Task: estimate the r2SCAN result for V_Ta in a-Cu50Ta50 (mean over sites) (remark: not checked against measurements; a learned potential made the glass; only 2 sites gave a value; sites were chosen for an easy hop of the host's atom).
Answer: energy of formation with respect to bulk Ta 2.32 eV

Q: What does RPBE//rev-vdW-DF2 give for Al(CH3CH(CH2)CH3)(iPr-amd) adsorbed on Al-terminated θ-CuAl2(001) (iPr-amd: N,N'-diisopropylacetamidinate) (remark: the same calculation in rev-vdW-DF2 missed its lab check)?
A: The formation energy ΔEf with respect to solid aluminum and gaseous CH4, NH3 and H2 is 11.44 eV.